DFT results

Formula	System	Functional	Remark	Energy of desorption of the gaseous product [eV]
α-cristobalite SiO2(101) with 4.9 single silanols per nm²	reaction O-H* + SiMe3(NC4H8) → O-SiMe3* + pyrrolidine (first ligand exchange), 1.63 nm² cell	HSE06-D3(BJ)//r²SCAN+rVV10	not checked against measurements; includes a rearrangement after desorption; the by-product is still bonded	-0.32